Calculations on Sr2NiCu [P63/mmc] with PBEsol yield an average volume per atom of 28.8 Å^3/atom.

Calculations on TiAuAl [P63/mmc] (+1.5% biaxial strain in (10-10), no Poisson relaxation) with PET-OMat-S (machine-learned potential) yield an energy difference ΔE with respect to the unstrained lattice of 6.165 meV per atom and an average in-plane stress (tensile positive) of 3.849 GPa.

With HSE06+BSE, we obtain for C12H12N2Se2 [P-1] an E_b (lowest direct exciton) of 1.690 eV.

Calculations on Zr2PbP [P63/mmc] with r²SCAN yield an enthalpy of formation of -0.99 eV/atom.